interstitial hydrogen in amorphous indium zinc oxide (In:Zn = 1:3), Δμ = 0 relative to ½H2, E_F = CBM, sample 2 with 153 atoms; DD-PBE0 (remark: a learned potential made the glass; the activation energy is too high, to judge by measurements); formation plus migration energy for long-range diffusion, from the lowest-energy site, charge state +1 0.39 eV
a-InGaZnO4 obtained at a quenching rate of 270 K ps⁻¹, Zn atom (bonded to 4 O; 2.67 Å from the defect) at an O vacancy holding one H (charge +1; as H on metal; the missing O was bonded to 1 In, 1 Ga and 1 Zn; nearest metals Ga at 2.0 Å, In at 2.1 Å, Zn at 2.7 Å, In at 3.1 Å and Ga at 3.4 Å); DFT-r2SCAN (remark: not checked against measurements; a learned potential made the glass; without the cell's charged background, about 0.2 eV higher per unit of positive charge; with the core hole its sign may differ); initial-state contribution to the Zn 1s binding energy shift from the average over Zn atoms in the defect-free film 0.40 eV; initial-state chemical shift of the Zn 1s XPS binding energy from the same atom's defect-free value 0.52 eV